vdW-DF2 gives Sn₂Zn₂CaSr (P3m1) an electronic density of states near the Fermi level (within about 0.2 eV) of 0.124 states/eV per atom. DFT-PBEsol predicts that V₂Se₃(010) (Cm) (20.6 Å film) has an electronic density of states near the Fermi level (within about 0.2 eV) of 0.536 states/eV per atom, a spin polarisation of the electronic states near the Fermi level of -2.86 % and a maximum local spin moment of 0.891 Bohr magnetons. DFT-PBEsol predicts that V3Cu (Cmmm) has an electronic density of states near the Fermi level (within about 0.2 eV) of 0.910 states/eV per atom, a ⟨v_F⟩ of 3.272 10⁵ m/s, a Voigt–Reuss–Hill shear modulus of 58.14 GPa, a modulus of elasticity (Hill average) of 158.2 GPa, a Poisson's ratio ν_H in the Hill approximation of 0.360 and a polycrystalline longitudinal sound velocity of 6.090 km s⁻¹. DFT (LDA) predicts that YAsO(100) (Imm2) (9.8 Å film) (remark: doubtful: the cell's symmetry or starting geometry may have kept it from a lower structure) has an electronic density of states near the Fermi level (within about 0.2 eV) of 0.372 states/eV per atom. HSEsol predicts that NbHf₄N₄(001) (I4/m) (9.1 Å film) has an electronic density of states near the Fermi level (within about 0.2 eV) of 0.281 states/eV per atom. HLE17 predicts that BiCa₂As(110) (P4/mmm) (5.0 Å film) (remark: doubtful) has an electronic density of states near the Fermi level (within about 0.2 eV) of 0.404 states/eV per atom. DFT-r2SCAN gives CaBe2Ge2-type Pd₂SrSb₂ an electronic density of states near the Fermi level (within about 0.2 eV) of 0.437 states/eV per atom. DFT-HSE06 gives GaPt₂Y(101̄0) (P6₃/mmc) (11.3 Å film) an electronic density of states near the Fermi level (within about 0.2 eV) of 0.380 states/eV per atom. DFT-r2SCAN predicts that NiCoSi₂(100) (P2₁) (4.4 Å film) has an electronic density of states near the Fermi level (within about 0.2 eV) of 0.509 states/eV per atom. DFT-HSE06 gives a (101) film of Fe6Co2N (about 8 Å thick (on the ordered crystal's own axes), with Mn for the outermost Co) an electronic density of states near the Fermi level (within about 0.2 eV) of 0.286 states/eV per atom, a spin polarisation of the electronic states near the Fermi level of -15.70 % and a maximum local spin moment of 4.083 Bohr magnetons. DFT-HSE06 predicts that AlCuGe(110) (F4̄3m) (4.1 Å film) has an electronic density of states near the Fermi level (within about 0.2 eV) of 0.187 states/eV per atom. DFT-HSE06 gives a (101) film of MnFe2Al3 (about 8 Å thick ({310} on the underlying cubic axes), with Cd for the outermost Al) an electronic density of states near the Fermi level (within about 0.2 eV) of 0.260 states/eV per atom, a spin polarisation of the electronic states near the Fermi level of -14.51 % and a maximum local spin moment of 4.015 Bohr magnetons.